crystal	system	functional	remark	result
amorphous In-Ga-Zn-O (In:Ga:Zn = 3:1:2)	In atom (with a share of the trapped electrons; neighbours O at 2.13, 2.21, 2.28 and 2.43 Å; H at 2.22 Å; nearest metal In at 2.73 Å; 1.96 Å from the defect) at an O vacancy holding one H (charge -1; as H on metal; the missing O was bonded to 3 In and 1 Ga; nearest metals In at 2.0 Å, Ga at 2.1 Å, In at 2.2 Å, In at 2.2 Å and Zn at 3.3 Å)	DFT-r2SCAN	such values missed their lab check, which had only other elements; a learned potential made the glass; it may ionize in a larger cell; metals trap two of the electrons, and in HSE06 such forms are almost never as stable as charge +1	indium-115 quadrupolar coupling C_Q -348 MHz; asymmetry parameter of the nuclear quadrupole interaction 0.40
amorphous Ga-Zn oxide (Ga:Zn = 5:1)	O atom (bonded to 3 Ga; 3.79 Å from the defect) at interstitial H (charge +1; as a hydroxyl; nearest metals Ga at 2.4 Å, Ga at 2.4 Å, Ga at 2.6 Å, Zn at 2.7 Å and Zn at 3.1 Å)	HSE06 on r2SCAN geometries	such values missed their lab check; a learned potential made the glass	NQCC C_Q for ¹⁷O 4.36 MHz
m-hafnium oxide	W–S complex (W_Hf–S_O), energetically preferred configuration in each charge state	DD-r2SCAN	the supercell may bias an open shell's anisotropy; not checked against measurements	formation energy shift per percent of tensile biaxial (001) strain, q = +1, at E_F = E_V -99 meV/%; strain derivative of the defect formation energy under uniaxial tension along [100], charge state +1, Fermi level at the VBM 12 meV/%
α-cristobalite SiO2(101) with 4.9 single silanols per nm²	reaction O-Zr(NEtMe)3* → O-ZrH(NEtMe)2* + MeN=CHMe (β-hydride elimination; following O-H* + Zr(NEtMe)4 → O-Zr(NEtMe)3* + HNEtMe; the grafted Zr is bonded to one O and one OH of the surface), 1.63 nm² cell	RPBE//r2SCAN+rVV10	not checked against measurements	E_a 1.47 eV; activation barrier for the reverse reaction, starting from the adsorbed products 0.49 eV; overall E_a (max. rise from any state to a later state, incl. desorption) 1.47 eV